Computed values

At the DFT (PBEsol) level, Cu migration by the vacancy mechanism in hcp Ru (space group P63/mmc) (path: the lowest for long-range travel, on Ru's site, paired with a vacancy of Ru) (remark: this method missed its lab check) shows a pressure derivative of the migration barrier, dE_m/dP of 1.6 Å^3, a biaxial strain sensitivity of the activation energy for migration, (001) plane, tension positive of -52 meV/%, a minimum strain derivative of the migration barrier over orientations, uniaxial stress along [100] (tensile strain positive) of -47 meV/% and a maximum strain derivative of the migration barrier over orientations, uniaxial stress along [100] (tensile strain positive) of 35 meV/%.
At the harmonic transition-state theory on r2SCAN+rVV10//rev-vdW-DF2 level, the reaction Al(CH3CH(CH2)CH3)3* → Al(CH3CH(CH2)CH3)2* + CH3CH(CH2)CH3* on Al/Ni-terminated NiAl(110) precovered with 3.0 (Cp) per nm² (cell cross-section 1.64 nm^2) (remark: the same calculation in rev-vdW-DF2 missed its lab check on clean surfaces' barriers; the barrier may be too high, as the path starts above the reactants' lowest state; the saddle has no imaginary mode on a rigid slab; may be too fast, as any rise to the separated fragments isn't counted) shows a log10 of the reactive sticking coefficient at 300 °C, neglecting site blocking by the layer of -14.9.
At the r2SCAN+rVV10 level, an unsupported (001) nanosheet comprising 6 cationic layers of orthorhombic Pca21-ZrO2 (polar axis ∥ c, 1×2 cell (53 Å²), OH⁻ adsorption on the (+) face and H⁺ adsorption on the (−) face, 3 each per cell) (remark: not checked against measurements) shows an average bond length in cation layer 1 from the positive polar surface of 2.108 angstrom, an average bond length in cation layer 2 from the positive polar surface of 2.148 angstrom, an average bond length in cation layer 3 from the positive polar surface of 2.147 angstrom, an average bond length in cation layer 4 from the positive polar surface of 2.148 angstrom, an average bond length in cation layer 5 from the positive polar surface of 2.145 angstrom and an average bond length in cation layer 6 from the positive polar surface of 2.110 angstrom.
According to DFT (r2SCAN), a freestanding (111) thin film (t = 0.71 nm) of Al3Sc (space group Pm-3m, cubic) (3 atomic layers thick, top surface covered by an ordered oxygen overlayer at 3.5 atoms nm⁻², T = 300 K, current ∥ [1-21]) (remark: not checked against measurements) has a conductance per unit width in the ballistic limit (Fermi energy shifted by -0.2 eV) of 3.98 G₀/nm, a conductance per unit width in the ballistic limit (Fermi energy shifted by -0.1 eV) of 3.78 G₀/nm, a conductance per unit width in the ballistic limit (Fermi energy shifted by +0.1 eV) of 3.13 G₀/nm and a conductance per unit width in the ballistic limit (Fermi energy shifted by +0.2 eV) of 3.07 G₀/nm.
At the PBEsol on r2SCAN+rVV10 geometries level, an unsupported (011) nanosheet comprising 8 cationic layers of orthorhombic Pca21-HfO2 (polar axis along c, 1×2 cell, F⁻ adsorption on the positive face and F-for-O substitution on the negative face, 3 of each per 74 Å² cell) (remark: not checked against measurements; includes the effect of the field from its faces' net charge; it may have no barrier to the lower form; rough, as the bare film leaves this phase; only metastable) shows a ΔE per added surface charge pair vs. the bare slab (HF consumed, H2O released, ΔE < 0 is favorable) of -1.917 eV.
At the transition-state theory on ωB97M-V//r2SCAN+rVV10 level, methoxo(methyl)bis(methylcyclopentadienyl)hafnium adsorbed on a full inhibitor layer of butylphosphonic acid (bound by BuPO3H2 + OH* → PC4H10O3* + H2O; 3.4 per nm²) on amorphous SiO2 with 4.1 OH/nm² (supercell area 1.45 nm², p_gas = 10 Pa) (remark: not checked against measurements; one patch of a glass that a learned potential made; the slab has a lower form; with estimated vibrations) shows a common logarithm of the fraction of sites occupied by the intact molecule at equilibrium at 250 °C, disregarding reactions of -5.7.
According to rev-vdW-DF2//r2SCAN+rVV10, CF2 on fluorinated anatase TiO2(101), 5.2 terminal + 5.2 bridging F per nm² (coverage 0.86 per nm², reacted: CF3 (with F from the surface, on Ti)) (remark: not checked against measurements; other products may be lower) has an E_ads for reactive adsorption from the gas phase (negative if exothermic) of -0.49 eV.
At the r2SCAN-D4//ωB97X-D3(BJ) level, the gas-phase dissociative ionization e⁻ + Ni(EtCp)(OH) → Ni(EtCp)⁺ + OH + 2 e⁻ (remark: not checked against measurements; a ground state's spin is unsure) shows a thermochemical reaction threshold ΔE(0 K) of 10.74 eV.
At the DFT (r2SCAN) level, a Ga atom (bonded to 4 O; 3.54 Å from the defect) at an O vacancy holding one H (charge +1; as H on metal; the missing O was bonded to 1 In, 1 Ga and 2 Zn; nearest metals Ga at 1.9 Å, Zn at 2.1 Å, Zn at 2.5 Å, In at 2.6 Å and Ga at 3.5 Å) in a-InGaZnO4 (cooling rate 3 K/ps) (remark: such values missed their lab check; a learned potential made the glass) shows a ⁷¹Ga quadrupolar coupling constant C_Q of 10.9 MHz and an asymmetry η_Q of the quadrupole coupling tensor of 0.56.
At the PBE0-D3(BJ)/SMD//B3LYP-D4 level, the aqueous cleavage of the Si-F bond of SiF3-F by HO2⁻ (keeping its O-O bond) (associative attack at 1 molar etchant, with 3 more water molecules included explicitly) (remark: this method missed its lab check) shows a Gibbs free energy of activation ΔG‡ at 25 °C for the greatest climb from the reactants or any previously reached minimum (whether or not on the path) of 67.8 kJ mol⁻¹ and a log₁₀(k_TST/s⁻¹) per bond (25 °C, [etchant] = 1 M) of 0.9.
At the rev-vdW-DF2 level, adsorbed H2 on Rh(111) with preadsorbed CH2CHCH2 at 2.0 per nm² (cell cross-section 1.01 nm^2) (remark: it may split as it lands) shows a shortest adsorbate-to-substrate H–Rh bond distance of 1.66 angstrom and an internal H-H bond length of the adsorbate of 0.97 angstrom.
According to r2SCAN+rVV10//rev-vdW-DF2, Al(CH3)3F adsorbed on the Al/Ir termination of IrAl(110) (remark: the same calculation in rev-vdW-DF2 missed its lab check) has a formation energy referenced to solid Al and gas-phase CH4, HF and H2 of -1.53 eV.
According to DFT (r2SCAN), an In atom (bonded to 5 O; 3.48 Å from the defect) at an O vacancy (charge +2; the missing O was bonded to 2 Ga and 1 Zn; nearest metals Zn at 2.1 Å, Ga at 2.3 Å, Ga at 2.8 Å, Zn at 3.1 Å and In at 3.1 Å) in amorphous 2:1:2 indium-gallium-zinc oxide (remark: not checked against measurements; a learned potential made the glass; without the cell's charged background, about 0.2 eV higher per unit of positive charge; with the core hole its sign may differ) has an In 1s XPS binding energy shift (initial-state approximation) referenced to the mean of all In sites in the defect-free film of 0.26 eV and a ΔE_B(In 1s, initial state) with respect to the same site in the defect-free cell of -0.17 eV.
At the r2SCAN on r2SCAN+rVV10 geometries level, intact adsorbed H2O2 on clean (10-10) surface of AlN (surface concentration Γ = 1.08 nm⁻²) (remark: at best metastable, as a reacted form is lower) shows an adsorbate-induced vacuum level shift relative to the adsorbate-free surface of -0.13 eV.
According to ωB97M(2)//PBE0-D3(BJ), the gas-phase reaction In(NEt2)3 + H2O → In(NEt2)2(OH) + HNEt2 (remark: not checked against measurements) has a reaction enthalpy change, ΔH_rxn (298 K) of -25.8 kJ mol⁻¹.
According to CCSD(T)//PBE0-D3(BJ), the gas-phase reaction PH2Me → PH2 + Me has a bond strength as the dissociation enthalpy at T = 298 K of 294.0 kJ mol⁻¹.
According to PBE0-D3(BJ)/SMD//B3LYP-D4, water-induced Si–H scission in the Si model cluster SiH(SiH3)2-H under aqueous conditions (extra explicit H2O: 3, medium: pure water, mechanism: associative) (remark: this method missed its lab check; the change with temperature is unreliable) has a decadic logarithm of the Eyring–Polanyi rate per bond in s⁻¹ at 80 °C in neat water of -6.0 and a decadic logarithm of the Eyring–Polanyi rate per bond in s⁻¹ at 160 °C in neat water of -4.1.
According to RPBE//rev-vdW-DF2, the reaction Cu(hfac)(vtms)(g) + 3 Al(CH3)3(g) → CuAl2(s) + Al(hfac)(CH3)2(g) + vtms(g) + 7/3 CH3CCH(g) + 35/6 H2(g) (hfac: hexafluoroacetylacetonate, vtms: vinyltrimethylsilane, SiC5H12) (remark: this method missed its lab check, putting depositions too far uphill) has a reaction energy without zero-point or thermal corrections of 4.41 eV, a Δ_rG at 200 °C, p_i = 1 bar for every gas of 0.27 eV, a Δ_rG at 300 °C, p_i = 1 bar for every gas of -0.39 eV and a Δ_rG at 400 °C, p_i = 1 bar for every gas of -1.06 eV.
According to r2SCAN+rVV10, the reaction BuNH2 → C4H10N* + H* (by C-H scission, with the H going to the surface's N; BuNH2 = butylamine) on bare TiN(100) (1.16 nm² cell) has a d_TS(H–N) of the bond formed in the reaction of 1.20 angstrom, a d_TS(C–H) of the bond cleaved in the reaction of 1.56 angstrom and a lower bound on the saddle-point imaginary frequency of 871 1/cm.
At the PBEsol ΔSCF on r2SCAN geometries level, an oxygen–silicon divacancy (V_O–V_Si) in HfSiO4 (space group I4_1/amd, tetragonal) (charge -2, atom: O with 2 Hf at 1.96 Å, 1.8 Å from the defect) (remark: such values missed their lab check) shows an O 1s BE shift vs. pristine crystal of -2.52 eV.
According to transition-state theory on r2SCAN+rVV10, the reaction BuSH → C4H9S* + H* (by C-H scission; BuSH = butanethiol) on clean NiSi(010) (Pnma setting, b the shortest axis) (supercell area 1.13 nm², p_gas = 10 Pa) (remark: this method missed its lab check on sticking probabilities; assumes that the H is carried off; the slab has a lower form; with estimated vibrations) has a log10 of the net rate per site in s⁻¹ at 150 °C, for this reaction in the absence of competing ones of 0.7, a log10 of the net rate per site in s⁻¹ at 250 °C, for this reaction in the absence of competing ones of 2.0, a log10 of the net rate per site in s⁻¹ at 350 °C, for this reaction in the absence of competing ones of 1.6 and a log10 of the net rate per site in s⁻¹ at 450 °C, for this reaction in the absence of competing ones of 1.3.
According to transition-state theory on HSE06-D3(BJ)//r2SCAN+rVV10, the reaction GeH4(g) → GeH3* + H* (dissociative adsorption) at the two atoms of one dimer (bare Si and bare Si) on otherwise Cl-passivated Si(001)-2×1 surface (periodic surface cell, 2.36 nm²) (remark: r2SCAN+rVV10 missed its lab check on barriers) has a log10 r (r in s⁻¹ per free site), from the gas phase at 1 Torr and 1000 °C of 4.5, a log10 k (s⁻¹) for barrier crossing from the adsorbed state, 400 °C of 10.4, a log10 k (s⁻¹) for barrier crossing from the adsorbed state, 600 °C of 10.9, a log10 k (s⁻¹) for barrier crossing from the adsorbed state, 800 °C of 11.2 and a log10 k (s⁻¹) for barrier crossing from the adsorbed state, 1000 °C of 11.4.
According to r2SCAN+rVV10, Cl2 adsorbed on the fluorinated α-Al2O3(0001) surface with a bridging F density of 15.3 nm⁻² (not dissociated, surface concentration 0.73E14 cm-2) has a q_ads (Bader, net) of 0.01 e and a vacuum level shift ΔE_vac due to adsorption of -0.01 eV.
According to CCSD(T)//ωB97X-D3(BJ), dissociative electron ionisation of an isolated WO2Br molecule into WO2⁺, atomic bromine and 2 outgoing electrons (remark: not checked against measurements; some of this molecule's thresholds have a large triples correction) has a thermochemical reaction threshold ΔE(0 K) of 12.80 eV.